DFT results

FePtO3 [Cmmm] by PBEsol+SOC -> electronic density of states near the Fermi level (within about 0.2 eV) 0.603 states/eV per atom, largest on-site spin moment 3.691 μ_B, largest absolute orbital contribution to an atom's magnetic moment 0.116 μ_B
SrAu3 [R-3m] by HSE06 -> electronic density of states near the Fermi level (within about 0.2 eV) 0.275 states/eV per atom, average vF 9.077 10⁵ m/s
tetragonal Fe₅Al₄Ge [P4/mmm, No. 123] by r2SCAN -> electronic density of states near the Fermi level (within about 0.2 eV) 0.552 states/eV per atom, spin polarization near the Fermi level -13.86 %, largest on-site spin moment 2.369 μ_B
monoclinic AlAsS₂ [P2/c, No. 13], at 1.5 GPa by vdW-DF3-opt2 -> electronic density of states near the Fermi level (within about 0.2 eV) 0.165 states/eV per atom
tetragonal In₂GeS₄ [I4̄m2, No. 119] by r2SCAN -> electronic density of states near the Fermi level (within about 0.2 eV) 0.122 states/eV per atom
TiRhPdGa [F-43m] by r2SCAN -> electronic density of states near the Fermi level (within about 0.2 eV) 0.786 states/eV per atom, average vF 2.957 10⁵ m/s
orthorhombic Ni₅Cu₂Au₂ [Immm, No. 71], -1% biaxial strain in the (001) plane by PBEsol -> electronic density of states near the Fermi level (within about 0.2 eV) 1.347 states/eV per atom, spin polarization near the Fermi level -58.70 %, largest on-site spin moment 0.376 μ_B, E_strained − E_unstrained 2.444 meV atom⁻¹, average of the two in-plane principal stresses (tension taken as positive) -3.145 GPa
rhombohedral IrCoGe₂Si₂ [R3̄m, No. 166] by PBEsol -> electronic density of states near the Fermi level (within about 0.2 eV) 0.365 states/eV per atom
monoclinic La₄SbP₂Te [P2/m, No. 10] by r2SCAN -> electronic density of states near the Fermi level (within about 0.2 eV) 0.322 states/eV per atom, Hill-averaged shear modulus GH 38.75 GPa, modulus of elasticity (Hill average) 97.29 GPa, Hill-averaged Poisson ratio 0.255, longitudinal sound speed in the polycrystalline material 4.515 km/s, S-wave velocity of the polycrystalline material 2.588 km/s
tetragonal Pd₂CuSn [P4/mmm, No. 123], at 6 GPa by LDA -> electronic density of states near the Fermi level (within about 0.2 eV) 0.386 states/eV per atom, average vF 6.992 10⁵ m/s
tetragonal Sc₂PtAl₄Pb₂ [I4/mmm, No. 139] by OFR2 -> electronic density of states near the Fermi level (within about 0.2 eV) 0.384 states/eV per atom
L21 UNi₂In, +3.6% biaxial strain in the (001) plane, other dimensions held by r²SCAN+rVV10 -> electronic density of states near the Fermi level (within about 0.2 eV) 1.506 states/eV per atom, average vF 1.806 10⁵ m/s, E_strained − E_unstrained 42.72 meV atom⁻¹, average of the two in-plane principal stresses (tension taken as positive) 10.61 GPa
rhombohedral RuYF₆ [R3̄m, No. 166] by r2SCAN -> electronic density of states near the Fermi level (within about 0.2 eV) 0.684 states/eV per atom, spin polarization near the Fermi level -100 %
monoclinic Y₄SbTe₃S [Cm, No. 8], on the lattice of Sc4SbTe3S by PBEsol -> electronic density of states near the Fermi level (within about 0.2 eV) 0.229 states/eV per atom
hexagonal Nb₆FeBi₂ [P6̄2m, No. 189], -1.5% biaxial strain in the (11-20) plane by r2SCAN -> electronic density of states near the Fermi level (within about 0.2 eV) 0.698 states/eV per atom, E_strained − E_unstrained 4.140 meV atom⁻¹, average of the two in-plane principal stresses (tension taken as positive) -2.914 GPa
NbSn2Se4Te2 [P3m1] by TM -> electronic density of states near the Fermi level (within about 0.2 eV) 0.417 states/eV per atom
rhombohedral Ta₂Mn₃Ge [R3̄m, No. 166], spins parallel by AM05 -> electronic density of states near the Fermi level (within about 0.2 eV) 0.960 states/eV per atom, spin polarization near the Fermi level 57.66 %, largest on-site spin moment 1.060 μ_B
Sr4Au3Sb [I4/mmm], +1% biaxial strain in the (001) plane by BLYP -> electronic density of states near the Fermi level (within about 0.2 eV) 0.583 states/eV per atom
Hg2RhAl3 [R-3m], at 10 GPa by HSE06 -> electronic density of states near the Fermi level (within about 0.2 eV) 0.195 states/eV per atom, Hill-averaged shear modulus GH 44.82 GPa, modulus of elasticity (Hill average) 121.9 GPa, elastic modulus C11 175.5 GPa, elastic modulus C12 108.3 GPa, elastic modulus C13 119.3 GPa
rhombohedral In₄PSb₃ [R3m, No. 160] by HSE06 -> electronic density of states near the Fermi level (within about 0.2 eV) 0.027 states/eV per atom
tetragonal Ta₃B₂ [P4/mbm, No. 127], +1.5% uniaxial strain along [100], other dimensions held by r²SCAN+rVV10 -> electronic density of states near the Fermi level (within about 0.2 eV) 0.245 states/eV per atom
CoGaAl [P42/mmc], +1% uniaxial strain along [001] by TM -> electronic density of states near the Fermi level (within about 0.2 eV) 0.509 states/eV per atom, E_strained − E_unstrained 2.219 meV atom⁻¹, uniaxial stress σ (positive in tension) 3.048 GPa
monoclinic Ru₂As₃N [Pm, No. 6] by LDA -> electronic density of states near the Fermi level (within about 0.2 eV) 0.166 states/eV per atom
tetragonal Ta₅Pd₂ [I4/mmm, No. 139] by SCAN -> electronic density of states near the Fermi level (within about 0.2 eV) 0.803 states/eV per atom
Zr2PbB [R-3m], on the lattice of Zr2GaB by PBEsol -> electronic density of states near the Fermi level (within about 0.2 eV) 0.367 states/eV per atom
orthorhombic Pt₃GeS₄ [Pmm2, No. 25], on the lattice of Ni3GeS4 by HSE06 -> electronic density of states near the Fermi level (within about 0.2 eV) 0.320 states/eV per atom
Co7Au2 [P-31m], on the lattice of Pd7Au2 by vdW-DF-cx -> electronic density of states near the Fermi level (within about 0.2 eV) 1.143 states/eV per atom, spin polarization near the Fermi level -70.42 %, largest on-site spin moment 1.851 μ_B
tetragonal Sc₃Ru₂Pt [P4/mmm, No. 123] by WC -> electronic density of states near the Fermi level (within about 0.2 eV) 0.443 states/eV per atom
Sr2CuPd3P4 [P-4m2], +1.5% biaxial strain in the (001) plane by LDA (remark: doubtful) -> electronic density of states near the Fermi level (within about 0.2 eV) 0.389 states/eV per atom
cubic LaPb [Pm3̄m, No. 221], on the lattice of LaIn by HSE06 -> electronic density of states near the Fermi level (within about 0.2 eV) 1.110 states/eV per atom, average vF 5.052 10⁵ m/s, elastic modulus C11 -31.98 GPa, elastic modulus C12 107.0 GPa, elastic modulus C44 -27.24 GPa
monoclinic Rh₂CoSe₆ [C2/m, No. 12] by HSE06 -> electronic density of states near the Fermi level (within about 0.2 eV) 0.172 states/eV per atom
monoclinic niobium(IV) telluride [C2/m, No. 12], +0.75% uniaxial strain along [010] by LDA -> electronic density of states near the Fermi level (within about 0.2 eV) 0.414 states/eV per atom, E_strained − E_unstrained 0.406 meV atom⁻¹, uniaxial stress σ (positive in tension) 0.732 GPa